vacuum-separated ZrO2 (101) slab containing 8 cation planes and constructed from the non-centrosymmetric orthorhombic structure (space group Pca2_1), polar axis [001], substitutions of 2 F for one O, 1 per side per 37 Å², surfaces named by the polarization before relaxation / r2SCAN+rVV10 (remark: not checked against measurements; the film left that phase as it relaxed, and what it became depends on the search) / out-of-plane distance between metal-ion layers 1 and 2, numbered from the positively poled face 1.498 Å / out-of-plane distance between metal-ion layers 2 and 3, numbered from the positively poled face 2.112 Å / out-of-plane distance between metal-ion layers 3 and 4, numbered from the positively poled face 1.583 Å / out-of-plane distance between metal-ion layers 4 and 5, numbered from the positively poled face 2.068 Å / out-of-plane distance between metal-ion layers 5 and 6, numbered from the positively poled face 1.583 Å / out-of-plane distance between metal-ion layers 6 and 7, numbered from the positively poled face 2.112 Å
gaseous PtMe, name: methylplatinum / B2GP-PLYP-D3(BJ)//ωB97X-D3(BJ) (remark: not checked against measurements; lacks the spin-orbit correction) / adiabatic IP 8.84 eV
Zr in place of Hf at the 180° domain wall on (100) in polar orthorhombic (Pca21) Hf0.5Zr0.5O2, with the tetragonal pattern kept and the polar layers in register, cations ordered in planes that alternate along c, charge 0, defect at (0, 0, 0) of the non-polar parent's cell, one defect per 51 Å² of wall, wall moving with oxygen staying in its cation tetrahedron / HSE06 on r2SCAN+rVV10 geometries (remark: not checked against measurements; depends on the cell's width) / energy barrier for moving the defect-free domain wall over the same wall area 0.297 eV
adsorbate-free Ir (111) facet, surface Ir atom (bonded to 9 Ir, and to Zr of the adsorbate; level with the adsorbate-free surface's top heavy atom) beside intact adsorbed ZrCl4, surface concentration Γ = 0.98 nm⁻² / PBEsol ΔSCF on r2SCAN+rVV10 geometries (remark: its lab check passed, but had no case like this) / Ir 4f7/2 core-level binding energy (CLBE, Fermi-level reference, aligned to one measured peak) 60.42 eV / Ir 4f7/2 binding energy shift relative to the substrate peak -0.38 eV
4H-SiC in P63mc, interstitial Si, 4H polytype, charge -2, C1 symmetry, local vibrational mode: the 3rd highest of 4 found about its light atoms, in a phonon gap / HSE06 at r2SCAN's lattice (remark: its lab check passed, but had no case like this; further local modes may be missing) / harmonic frequency ω 721 cm^-1
perovskite-phase SrHfO3 with 1 scandium substituted for hafnium and 1 hydrogen interstitial for every 8 formula units, most stable configuration found, fully relaxed, P1 symmetry, pseudocubic a ≤ b ≤ c / PBEsol on r2SCAN+rVV10 geometries (remark: this method missed its lab check) / optical relative permittivity parallel to a 4.42 / bb component of the electronic dielectric tensor 4.42 / clamped-ion dielectric constant in the c direction 4.35
CHNH* dissociation to CH* + NH* on Si-terminated MoSi2(112) (tetragonal phase) / rev-vdW-DF2 (remark: this method missed its lab check) / intrinsic activation energy of the surface step, from the adsorbed reactant 0.73 eV
diamond-cubic Ge, diffusion of interstitial P, path: the lowest for long-range travel, charge +1 / PBEsol / diffusion energy barrier 0.24 eV
reaction 1/2 [RhCl(PF3)2]2(g) + 1/3 NH3(g) → Rh(s) + 2 PF3(g) + 1/6 N2(g) + HCl(g) / optB88-vdW//rev-vdW-DF2 (remark: this method missed its lab check, putting depositions too far uphill) / ΔE_el for the reaction 1.39 eV / Δ_rG at 200 °C, p_i = 1 bar for every gas -0.58 eV / Δ_rG at 300 °C, p_i = 1 bar for every gas -0.93 eV / Δ_rG at 400 °C, p_i = 1 bar for every gas -1.28 eV
Σ3 (112)[1-10] symmetric tilt CSL boundary in CsCl-type RuAl with Al substituted by Ag, Al substitutional site, 1.4 Å off the boundary plane, 1 solute/0.87 nm² / r2SCAN (remark: not checked against measurements; a lower, rearranged form isn't counted; the host has moments that may be an artifact) / E_seg relative to a substitutional site in bulk RuAl (negative if bound) -0.63 eV
isolated Ni adatom on Ti(0001) / transition-state theory on r2SCAN+rVV10 with PBEsol's prefactor (remark: this method missed its lab check on barriers; only a scale, as the barrier is under 3 kT) / single-path hopping rate in the most favourable direction at 250 °C 2.3e+11 s⁻¹ / single-path hopping rate in the most favourable direction at 400 °C 4e+11 s⁻¹
V_O in amorphous In-Zn-O (In:Zn = 1:3 at. ratio), sample #4, 153 atoms / HSE06 + transition-state theory with r2SCAN prefactors (remark: a learned potential made the glass; not checked against measurements) / E_a of defect diffusion in charge state +2, 100–400 °C 1.11 eV / log₁₀(D₀ / cm² s⁻¹) for charge state +2, 100–400 °C -3.1
w-Al0.67Sc0.33N(0001) capacitor (Al(111) electrodes, shorted, V = 0), 8 cation planes thick, ordered alloy with zigzag chains of the rarer cation, fcc Al strained to fit the film, abrupt single-domain model, with 1 N added for each outermost cation at its top interface, polarized away from the top interface / RPBE on r2SCAN+rVV10 geometries (remark: not checked against measurements; an electrode reconstructed) / E_⊥ in the film (normal to the film plane, negative if opposing P) -2.7 MV/cm
Hg7 Rb2 in P-3m1, trigonal, DFT-r2SCAN optimised crystal structure / HSE06 / average Fermi velocity 8.15 ×10⁵ m/s
single-atom F adsorbate on free-standing penta-PdS2 monolayer / r2SCAN+rVV10 (remark: such values missed their lab check) / transition level ε(1+/0) measured from the VBM 0.27 eV / transition level ε(1+/0) measured down from the CBM 1.17 eV / charge-state transition energy E(+1/0) on the absolute vacuum scale -5.49 eV / transition level ε(0/1-) measured from the VBM 0.97 eV / transition level ε(0/1-) measured down from the CBM 0.46 eV / charge-state transition energy E(0/-1) on the absolute vacuum scale -4.78 eV
gas-phase dissociation Ti(vinyl)Cl3 → TiCl3 + C2H3 / PBE0-D3(BJ)//ωB97X-D3(BJ) (remark: not checked against measurements) / ΔE_diss(0 K) 2.48 eV